Crystal  Case  Functional  Total spin population on the Hf atoms [electrons]  Total spin population on the Ir atoms [electrons]  Total spin population on the O atoms [electrons]
m-HfO$_{2}$  interstitial iridium atom (Ir$_{\mathrm{i}}$), charge +2, spin 1/2, about Ci symmetry  DD-PBE0 on HSE06 geometries  0.00  0.77  0.23